DFT results

Compound & Space group & Theory & Result \\
\hline
As$_{2}$Ba$_{6}$Cl$_{3}$Rh & C2/m & r2SCAN+rVV10 shifted to the HSE06 gap & long-wavelength refractive index 2.61; ε$_{inf}$ 6.79; n at 589 nm 3.74; long-wavelength birefringence 0.112; double refraction for 589 nm light 0.733; energy at which direct absorption first reaches 1 per micrometre 2.05 eV \\
Ca2BiSnO6 & R3 & r²SCAN & Fermi-level DOS including spin-orbit effects 0.25 per eV per atom \\
Hf$_{2}$MoRu & P4/mmm & r²SCAN & theoretical E$_{g}$ (with SOC) 0.00 eV \\
Pt$_{5}$Sc$_{4}$Zr & P4/mmm & r²SCAN & 3d orbital population per Sc atom (occupied states) 1.8; band center ε_3d − E$_{F}$ of occupied Sc states -3.09 eV; 4d orbital population per Zr atom (occupied states) 3.0; band center ε_4d − E$_{F}$ of occupied Zr states -3.08 eV; 5d orbital population per Pt atom (occupied states) 9.0; band center ε_5d − E$_{F}$ of occupied Pt states -3.89 eV \\